When GeNCl (space group Pmmn) is calculated with r²SCAN+D4, the magnetic moment per atom is 0.00 Bohr magnetons per atom.
When TlNbTe2 (space group #160) is calculated with vdW-DF3-opt2, the magnetic moment per atom is 0.00 Bohr magnetons per atom.
We ran PBEsol on TaNb2GaB4 (space group P-6m2) and found that its magnetic moment per atom is 0.00 Bohr magnetons per atom.
We ran r²SCAN+rVV10 on K2NaIrF6 (space group #225) and found that its magnetic moment per atom is 0.00 Bohr magnetons per atom.
When AlPS4 (space group #112) is calculated with r2SCAN, the magnetic moment per atom is 0.00 Bohr magnetons per atom.
We ran r2SCAN on Ru3Rh3Ge8 (space group #82) and found that its magnetic moment per atom is 0.00 Bohr magnetons per atom.
We ran r2SCAN on Li4MoPtSi2 (space group #115) and found that its magnetic moment per atom is 0.00 Bohr magnetons per atom.
When Sc2Te2ICl (space group P21/m) is calculated with r²SCAN+D4, the magnetic moment per atom is 0.00 Bohr magnetons per atom.
We ran r²SCAN+rVV10 on fluorite-type CuAl2 (space group #225) and found that its magnetic moment per atom is 0.00 Bohr magnetons per atom.
We ran r2SCAN on V3IrB4 (space group #47) and found that its magnetic moment per atom is 0.00 Bohr magnetons per atom.
We ran HSE06+D3 on KC2N3 (space group #12) and found that its magnetic moment per atom is 0.00 Bohr magnetons per atom.
We ran r2SCAN on Lu2PtO4 (space group #64) and found that its magnetic moment per atom is 0.00 Bohr magnetons per atom.
When CuAsTe2 (space group #160) is calculated with HSE06, the magnetic moment per atom is 0.00 Bohr magnetons per atom.
When Ra2TiO4 (space group #12) is calculated with r2SCAN, the magnetic moment per atom is 0.00 Bohr magnetons per atom.
We ran r2SCAN on La2MgPtO6 (space group #14) and found that its magnetic moment per atom is 0.00 Bohr magnetons per atom.
We ran r²SCAN+rVV10 on KMo3O9 (space group #12) and found that its magnetic moment per atom is 0.00 Bohr magnetons per atom.
We ran HSE06 on CaB2C4 (space group #38) and found that its magnetic moment per atom is 0.00 Bohr magnetons per atom.
When Ca3MgTiN4 (space group Pnna) is calculated with r2SCAN, the magnetic moment per atom is 0.00 Bohr magnetons per atom.
We ran HSE06+D3 on Bi2GeTe4 (space group #166) and found that its magnetic moment per atom is 0.00 Bohr magnetons per atom.
When Ca2Ir3P (space group #166) is calculated with r2SCAN, the magnetic moment per atom is 0.00 Bohr magnetons per atom.
When BaPb2S3 (space group #12) is calculated with r²SCAN+rVV10, the magnetic moment per atom is 0.00 Bohr magnetons per atom.
When Ge2SiH (space group #2) is calculated with r²SCAN+rVV10, the magnetic moment per atom is 0.00 Bohr magnetons per atom.
We ran PBEsol on ThNiAl (space group #189) and found that its magnetic moment per atom is 0.00 Bohr magnetons per atom.
We ran r2SCAN on As2P2S4 (space group #14) and found that its magnetic moment per atom is 0.00 Bohr magnetons per atom.